First-principles data

DFT-HSE06 run on monoclinic HfO2 in P21/c, C on O's site next to Sc on Hf's site, charge +2, spin 1/2, on the O site with 3 Hf at a mean 2.08 Å, about C1 symmetry, nucleus: Hf with 6 O at 2.07 to 2.20 Å and 1 C at 2.29 Å, 2.29 Å from the atom with the most spin (remark: the isotropic part lacks core polarization) finished: isotropic ¹⁷⁷Hf hyperfine coupling a = 37.8 MHz, axial ¹⁷⁷Hf hyperfine coupling b (A∥ = a + 2b) = 11.9 MHz